free-standing (101) slab of polar orthorhombic (Pca21) HfO2 with 8 cation layers, polar axis c, with 1 × (NH2⁻ added on the positive face and H⁺ added on the negative face) per 36 Å² cell
functional: HSE06 on r2SCAN+rVV10 geometries
remark: not checked against measurements; sensitive to the arrangement of H; the k-mesh can miss a band edge
electron affinity of the P+ face measured from the bulk E_C: 1.16 eV
electron affinity of the P− face measured from the bulk E_C: 0.72 eV

a free-standing (010) film of 6 cation layers cut from monoclinic (P21/c) ZrO2, with 2 NH3 taken up on each face per 27 Å² cell
functional: r2SCAN+rVV10
remark: not checked against measurements; sensitive to the arrangement of H; the k-mesh can miss a band edge
bulk-referenced electron affinity (average of the two surfaces): 0.68 eV